Calculations on CsCl-type MnPd (+2% biaxial strain in the (110) plane) with DFT-HSE06 (remark: not the ground state) yield a N(E) within ~0.2 eV of EF of 0.356 states/eV per atom, a spin polarization near the Fermi level of -20.48 %, a largest single-site spin moment (m_max) of 4.497 μB and a mean biaxial stress (tension positive) of 3.134 GPa. In the lab, unstrained MnPd (CuAuI type, P4/mmm) shows an ordered moment of 4.4 μB (for Mn, 298 K, neutron diffraction).

With DFT-PBEsol, we obtain for CaMgSF2 (P4mm, tetragonal) (remark: doubtful: two programs disagree under PBEsol) a directionally averaged lattice thermal conductivity κL at 300 K of 6.304 W/mK, a lattice thermal conductivity in the c direction at 300 K of 4.655 W/mK and an average lattice thermal conductivity of the isotopically pure crystal at 300 K of 6.343 W/mK.

Calculations on CaMgAgY intermetallic (F-43m, cubic) (+2.4% uniaxial strain along [110]) with PET-OMat-S (machine-learned potential) (remark: without LO-TO splitting) yield a highest Γ-point phonon frequency of 220 cm⁻¹.

Calculations on AgInGa4Te2S2Se4 (P2) with DFT-PBEsol yield an E_form of -0.45 eV atom⁻¹.